Simulation summary

Cd1 O12 Pu3 Rb2 in P1 / DFT (r2SCAN) / electron DOS effective mass 5.3 m₀ / effective conduction band density of states (300 K) 3e+20 cm⁻³ / energy distance to the next-lowest conduction band with the same spin orientation 0.16 eV / absolute energy difference between the majority- and minority-spin conduction band edges 0.08 eV / effective mass of a hole (m*_h) 22 m₀ / hole density-of-states effective mass 8.9 m₀
C6H6Br2Cl2CuN4 in C2/c / r²SCAN+rVV10 / electron DOS effective mass 16 m₀ / effective conduction band density of states (300 K) 1.6e+21 cm⁻³ / energy distance to the next-lowest conduction band with the same spin orientation 0.00 eV / effective mass of a hole (m*_h) 5.6 m₀ / hole density-of-states effective mass 7.8 m₀ / effective DOS N_v (T = 300 K) 5.5e+20 cm⁻³
Ta2VO6 in P42/mnm / r²SCAN+U / electron DOS effective mass 3.9 m₀ / effective conduction band density of states (300 K) 2e+20 cm⁻³ / energy distance to the next-lowest conduction band with the same spin orientation 0.04 eV / effective mass of a hole (m*_h) 6.3 m₀ / hole density-of-states effective mass 7.8 m₀ / effective DOS N_v (T = 300 K) 5.5e+20 cm⁻³
K1 S4 Si1 Tm1 in P2_1 / DFT (r2SCAN) / electron DOS effective mass 2.3 m₀ / effective conduction band density of states (300 K) 8.6e+19 cm⁻³ / energy difference between the first and second conduction bands 0.37 eV / effective mass of a hole (m*_h) 2.1 m₀ / hole density-of-states effective mass 3.6 m₀ / effective DOS N_v (T = 300 K) 1.7e+20 cm⁻³
Ag1 Ni1 S3 Sb1 in P2_12_12_1 / DFT (r2SCAN) / electron DOS effective mass 1.8 m₀ / effective conduction band density of states (300 K) 6.3e+19 cm⁻³ / energy difference between the first and second conduction bands 0.00 eV / effective mass of a hole (m*_h) 1.6 m₀ / hole density-of-states effective mass 5.4 m₀ / effective DOS N_v (T = 300 K) 3.1e+20 cm⁻³
Cd1 Cs2 F6 Ni1 in Fm-3m / r²SCAN+U / electron DOS effective mass 0.54 m₀ / effective conduction band density of states (300 K) 1e+19 cm⁻³ / energy distance to the next-lowest conduction band with the same spin orientation 0.23 eV / effective mass of a hole (m*_h) 1.2 m₀ / hole density-of-states effective mass 2.5 m₀ / effective DOS N_v (T = 300 K) 1e+20 cm⁻³
Al1 Br6 Cs2 Na1 in P-3m1 / r²SCAN+rVV10 / electron DOS effective mass 0.54 m₀ / effective conduction band density of states (300 K) 1e+19 cm⁻³ / energy difference between the first and second conduction bands 1.85 eV / effective mass of a hole (m*_h) 1.9 m₀ / hole density-of-states effective mass 1.9 m₀ / effective DOS N_v (T = 300 K) 6.3e+19 cm⁻³
C7H6FNS in P-1 / r²SCAN+rVV10 / electron DOS effective mass 5.2 m₀ / effective conduction band density of states (300 K) 3e+20 cm⁻³ / energy difference between the first and second conduction bands 0.06 eV / effective mass of a hole (m*_h) 2.0 m₀ / hole density-of-states effective mass 2.8 m₀ / effective DOS N_v (T = 300 K) 1.2e+20 cm⁻³
Ba2 C6 Mg1 N6 O6 in R-3 / DFT (r2SCAN) / electron DOS effective mass 4.1 m₀ / effective conduction band density of states (300 K) 2e+20 cm⁻³ / energy difference between the first and second conduction bands 0.17 eV / effective mass of a hole (m*_h) 9.8 m₀ / hole density-of-states effective mass 15 m₀ / effective DOS N_v (T = 300 K) 1.4e+21 cm⁻³
Pb2HgI4 in R-3m / r²SCAN+rVV10 / electron DOS effective mass 0.39 m₀ / effective conduction band density of states (300 K) 6.2e+18 cm⁻³ / energy difference between the first and second conduction bands 0.06 eV / effective mass of a hole (m*_h) 1.1 m₀ / hole density-of-states effective mass 0.91 m₀ / effective DOS N_v (T = 300 K) 2.2e+19 cm⁻³
C2H7NO3S in P2_1/c / r²SCAN+rVV10 / electron DOS effective mass 1.2 m₀ / effective conduction band density of states (300 K) 3.4e+19 cm⁻³ / energy difference between the first and second conduction bands 0.18 eV / effective mass of a hole (m*_h) 17 m₀ / hole density-of-states effective mass 20 m₀ / effective DOS N_v (T = 300 K) 2.2e+21 cm⁻³
Fe1 I6 Mg2 in C2/m / r²SCAN+U+rVV10 / electron DOS effective mass 14 m₀ / effective conduction band density of states (300 K) 1.3e+21 cm⁻³ / energy distance to the next-lowest conduction band with the same spin orientation 0.25 eV / effective mass of a hole (m*_h) 2.2 m₀ / intralayer hole effective mass 2.0 m₀ / hole density-of-states effective mass 4.2 m₀
YMnAlS4 in Imma / DFT (r2SCAN) / electron DOS effective mass 0.44 m₀ / effective conduction band density of states (300 K) 7.3e+18 cm⁻³ / energy distance to the next-lowest conduction band with the same spin orientation 0.64 eV / effective mass of a hole (m*_h) 0.90 m₀ / hole density-of-states effective mass 1.8 m₀ / effective DOS N_v (T = 300 K) 6e+19 cm⁻³
Be1 Gd1 Rb1 S3 in Cmcm / r²SCAN+rVV10 / electron DOS effective mass 0.88 m₀ / effective conduction band density of states (300 K) 2.1e+19 cm⁻³ / energy distance to the next-lowest conduction band with the same spin orientation 0.19 eV / effective mass of a hole (m*_h) 1.1 m₀ / hole density-of-states effective mass 2.5 m₀ / effective DOS N_v (T = 300 K) 9.7e+19 cm⁻³
MgTiF6 in Fm-3m / DFT (r2SCAN) / electron DOS effective mass 29 m₀ / effective conduction band density of states (300 K) 3.9e+21 cm⁻³ / energy difference between the first and second conduction bands 0.00 eV / effective mass of a hole (m*_h) 3.8 m₀ / hole density-of-states effective mass 17 m₀ / effective DOS N_v (T = 300 K) 1.8e+21 cm⁻³
B2 Eu2 Fe1 O6 in C2/m / r²SCAN+U / electron DOS effective mass 0.78 m₀ / effective conduction band density of states (300 K) 1.7e+19 cm⁻³ / energy distance to the next-lowest conduction band with the same spin orientation 0.67 eV / absolute energy difference between the majority- and minority-spin conduction band edges 0.95 eV / effective mass of a hole (m*_h) 11 m₀ / hole density-of-states effective mass 10 m₀
Ce1 La1 O2 Se1 in P3m1 / DFT (r2SCAN) / electron DOS effective mass 2.0 m₀ / effective conduction band density of states (300 K) 7.3e+19 cm⁻³ / energy distance to the next-lowest conduction band with the same spin orientation 0.35 eV / absolute energy difference between the majority- and minority-spin conduction band edges 0.25 eV / effective mass of a hole (m*_h) 38 m₀ / hole density-of-states effective mass 15 m₀
Bi1 P1 Pb1 Sr2 in P2_1/m / r²SCAN+rVV10 / electron DOS effective mass 0.38 m₀ / effective conduction band density of states (300 K) 6e+18 cm⁻³ / energy difference between the first and second conduction bands 0.66 eV / effective mass of a hole (m*_h) 0.31 m₀ / hole density-of-states effective mass 0.68 m₀ / effective DOS N_v (T = 300 K) 1.4e+19 cm⁻³
SrGdAuSe3 in Cmcm / r²SCAN+rVV10 / electron DOS effective mass 1.5 m₀ / effective conduction band density of states (300 K) 4.4e+19 cm⁻³ / energy distance to the next-lowest conduction band with the same spin orientation 0.17 eV / effective mass of a hole (m*_h) 0.66 m₀ / hole density-of-states effective mass 0.80 m₀ / effective DOS N_v (T = 300 K) 1.8e+19 cm⁻³
Pb3Bi2Po2S4 in R-3m / r²SCAN+rVV10 / electron DOS effective mass 0.11 m₀ / effective conduction band density of states (300 K) 9.1e+17 cm⁻³ / energy difference between the first and second conduction bands 0.74 eV / effective mass of a hole (m*_h) 0.18 m₀ / hole density-of-states effective mass 0.16 m₀ / effective DOS N_v (T = 300 K) 1.7e+18 cm⁻³
As1 Li3 Mn1 O6 in C2 / r²SCAN+U / electron DOS effective mass 12 m₀ / effective conduction band density of states (300 K) 1.1e+21 cm⁻³ / energy distance to the next-lowest conduction band with the same spin orientation 0.13 eV / effective mass of a hole (m*_h) 9.3 m₀ / hole density-of-states effective mass 9.6 m₀ / effective DOS N_v (T = 300 K) 7.4e+20 cm⁻³
ordered CsGdTe0.5S1.5 in P3m1 / r²SCAN+rVV10 / electron DOS effective mass 1.0 m₀ / effective conduction band density of states (300 K) 2.6e+19 cm⁻³ / energy distance to the next-lowest conduction band with the same spin orientation 0.01 eV / effective mass of a hole (m*_h) 0.86 m₀ / hole density-of-states effective mass 1.9 m₀ / effective DOS N_v (T = 300 K) 6.5e+19 cm⁻³
Cs2 Cu2 Se4 Ti1 in P4_2/mcm / r²SCAN+rVV10 / electron DOS effective mass 0.97 m₀ / effective conduction band density of states (300 K) 2.4e+19 cm⁻³ / energy difference between the first and second conduction bands 0.00 eV / effective mass of a hole (m*_h) 1.5 m₀ / hole density-of-states effective mass 1.9 m₀ / effective DOS N_v (T = 300 K) 6.8e+19 cm⁻³
N6 Sm2 Sr3 U1 in C2/m / DFT (r2SCAN) / electron DOS effective mass 4.9 m₀ / effective conduction band density of states (300 K) 2.7e+20 cm⁻³ / energy difference between the first and second conduction bands 0.04 eV / effective mass of a hole (m*_h) 3.7 m₀ / hole density-of-states effective mass 10 m₀ / effective DOS N_v (T = 300 K) 8.1e+20 cm⁻³